{"compound": "Mo2SnS3Se3", "space_group": "P3m1", "method": "HSE12s", "computed band gap [eV]": 0.0}
{"compound": "Rb2GeBr3Cl2I", "space_group": "Cm", "system": "Cm order with 50% unlike pairs", "method": "PBE0", "computed band gap [eV]": 2.0}
{"compound": "C2H14F4O5SZr", "space_group": "P-1, #2", "method": "DD-RSH-CAM", "computed band gap [eV]": 9.1}
{"compound": "CoCuO4", "space_group": "I41md", "system": "on the lattice of IrCuO4", "method": "rev-vdW-DF2", "computed band gap [eV]": 0.0}
{"compound": "BaSnO3", "space_group": "R-3, #148", "method": "AK13", "computed band gap [eV]": 4.1, "experiment": "BaSnO3 (Pm-3m): band gap = 3.0 eV"}
{"compound": "Pb2GeSe4", "space_group": "P2_1/m, #11", "method": "LC-ωPBE", "computed band gap [eV]": 5.6, "experiment": "Pb2GeSe4 (α, monoclinic): band gap = 1.42 eV"}
{"compound": "ordered Zn0.6Hg0.4Se0.2Te0.8", "space_group": "R3m, #160", "method": "GGA-PBEsol", "computed band gap [eV]": 0.0}
{"compound": "In3Se4", "space_group": "R-3m, #166", "system": "-1.2% axial strain in the [1-100] direction", "method": "HSE12s", "computed band gap [eV]": 0.0, "experiment": "In3Se4 (phase not stated): optical gap = 0.55 eV (approximate, self-doped n-type)"}
{"compound": "Rb3RhO4", "space_group": "I4/mmm", "system": "-2% uniaxial strain along [100]", "method": "HSE", "computed band gap [eV]": 1.1}
{"compound": "M-carbon (C)", "method": "HSE06@PBE", "computed band gap [eV]": 4.7, "experiment": "C (diamond, Fd-3m): band gap = 5.4 eV (298 K)"}
{"compound": "KGaSe2", "space_group": "I-42d", "method": "DD-r2SCANH", "computed band gap [eV]": 3.3}
{"compound": "Cs4CdSc2Cl12", "space_group": "R-3m, #166", "method": "B3LYP", "computed band gap [eV]": 5.3}
{"compound": "KSbI4", "space_group": "C2/m, #12", "system": "under biaxial strain of +1.5% in the (100) plane, other dimensions fixed", "method": "evGW0@r2SCAN", "computed band gap [eV]": 2.8}
{"compound": "Rb2SnH5F", "space_group": "I4mm, #107", "system": "+1.5% axial strain in the [100] direction", "method": "HSE", "computed band gap [eV]": 3.0}
{"compound": "LiSc2OsO6", "space_group": "P2_1/c, #14", "system": "(001) in-plane biaxial strain of +0.5%", "method": "evGW0@r2SCAN", "computed band gap [eV]": 2.2}
{"compound": "CaSnC2O6", "space_group": "R-3, #148", "system": "(0001) in-plane biaxial strain of +1.5%", "method": "GW (G0W0@HSE06)", "computed band gap [eV]": 6.1}